We ran DFT-r2SCAN on KFeO3 (Pm-3m) and found that its density is 4.298 g/cm³, its mean distance to the nearest neighbour is 2.062 Å, its lattice constant a is 3.808 Å and its mean distance from the Fe site to its 6 nearest neighbours is 1.904 Å.

When PtMn3 (Pm-3n) is calculated with DFT-r2SCAN (remark: not the ground state), the density is 9.840 g/cm³, the mean distance to the nearest neighbour is 2.549 Å, the lattice constant a is 4.952 Å and the mean distance from the Mn site to its 14 nearest neighbours is 2.878 Å.